Calculated properties

| crystal | space group | case | method | remark | result |
|---|---|---|---|---|---|
| TaN (tantalum(III) nitride) | P-6m2 | vacancy-assisted Pd migration, occupying the N lattice site, associated with a missing N atom | RPBE on r2SCAN geometries | not checked against measurements; activation energies built on it missed their lab check | migration energy in the (001) plane 3.59 eV; upper-bound activation energy for migration in three dimensions 4.20 eV; highest saddle-point energy for solute jumps, relative to the most stable solute–vacancy pair 0.98 eV |
| IrSi (iridium monosilicide) | Pnma | vacancy-assisted Au migration, Ir-site species + V_Ir pair, cell setting with b < a < c | RPBE on r2SCAN geometries | not checked against measurements; an upper bound; activation energies built on it missed their lab check | energy barrier for migration parallel to [010] 2.83 eV; upper-bound migration barrier for diffusion in the (001) plane 3.01 eV; upper-bound activation energy for migration in three dimensions 3.03 eV; highest saddle-point energy for solute jumps, relative to the most stable solute–vacancy pair 2.51 eV |